Calculated properties

LaYV₂O₈ (I4̄m2), at 300 K | r2SCAN | lattice thermal conductivity within one 100 nm grain (a) 3.6 W/(m K) | lattice thermal conductivity within one 100 nm grain (b) 3.6 W/(m K) | lattice thermal conductivity within one 100 nm grain (c) 4.9 W/(m K)
SrTm2O4 (Pnma), at 600 K | r2SCAN | median speed (heat carriers along the worst direction) 2.1 km/s | median lifetime (heat carriers along the worst direction) 9.1 ps